{"compound": "monoclinic tin chloride SnCl₄", "space_group": "P2/c, #13", "method": "r2SCAN+D3(BJ)", "formation energy [eV/atom]": -1.14}
{"compound": "orthorhombic ordered PtGe₀.₅Si₀.₅", "space_group": "Pmn2₁, #31", "method": "PBE", "formation energy [eV/atom]": -0.56}
{"compound": "orthorhombic Ca-La-Pb-Sn compound CaLaPbSn₅", "space_group": "Pmmm, #47", "system": "SL with (m, n) = (2, 2)", "method": "PBEsol", "formation energy [eV/atom]": -0.54}
{"compound": "monoclinic PbSnCSi", "space_group": "Pm, #6", "system": "SL with (m, n) = (2, 2)", "method": "r2SCAN", "formation energy [eV/atom]": 0.85}
{"compound": "Al2AsP", "space_group": "R3m", "method": "LDA", "formation energy [eV/atom]": -0.53}
{"compound": "monoclinic NiCoGeSi", "space_group": "Pm, #6", "system": "SL with (m, n) = (2, 2)", "method": "PBE", "formation energy [eV/atom]": -0.39}
{"compound": "triclinic Ni₂Co₂Si₃Ge", "space_group": "P1, #1", "system": "SL with (m, n) = (2, 2)", "method": "SevenNet-l3i5 (machine-learned potential)", "remark": "doubtful: it relaxed to a cell whose proportions differ from the given one's by over 8%", "formation energy [eV/atom]": -0.47}
{"compound": "tetragonal sodium silver selenide NaAgSe", "space_group": "P4/nmm, #129", "system": "SL with (m, n) = (1, 1)", "method": "r2SCAN", "formation energy [eV/atom]": -0.67}
{"compound": "orthorhombic Y-Ir-Mg-Al compound Y₂Ir₂MgAl", "space_group": "Pmma, #51", "system": "SL with (m, n) = (2, 2)", "method": "SevenNet-0 (machine-learned potential)", "formation energy [eV/atom]": -0.71}
{"compound": "orthorhombic Ca₂Sr₂As₂O", "space_group": "Cmm2, #35", "system": "SL with (m, n) = (2, 2)", "method": "PBEsol", "formation energy [eV/atom]": -1.69}
{"compound": "tetragonal AlBSb₂", "space_group": "P4̄m2, #115", "method": "PBE", "formation energy [eV/atom]": 0.28}
{"compound": "MgGeO3", "space_group": "Cm", "method": "PBE", "remark": "doubtful: it includes the strain energy of another functional's geometry", "formation energy [eV/atom]": -1.91, "measured": "MgGeO3 (phase not stated): formation enthalpy -1208.3 kJ/mol, or -2.5046 eV/atom (298 K)"}
{"compound": "trigonal MnPb₂Se₂Te", "space_group": "P3m1, #156", "method": "PBE", "remark": "doubtful: it includes the strain energy of another functional's geometry", "formation energy [eV/atom]": -0.36}
{"compound": "chalcopyrite AlAgSe₂", "method": "PET-OMAD-S (machine-learned potential)", "formation energy [eV/atom]": -0.57}
{"compound": "trigonal gold nickel palladium germanide AuNiPdGe", "space_group": "P3m1, #156", "method": "SCAN", "remark": "doubtful: it includes the strain energy of another functional's geometry", "formation energy [eV/atom]": 0.05}
{"compound": "orthorhombic WNbCN", "space_group": "Pmm2, #25", "method": "PBEsol", "formation energy [eV/atom]": -0.77}